Compound  Symmetry  System  Functional  Remark  Result
Bi3SbTe6  Cm  -  PBE+D3(BJ)  -  V/N 32.9 A^3/atom
Bi2Al4O9  Pbam  neutral Al vacancy (6-fold site), 30-atom cell, from the pure elements  r²SCAN  doubtful: it includes the strain energy of another functional's geometry  defect formation energy 12.42 eV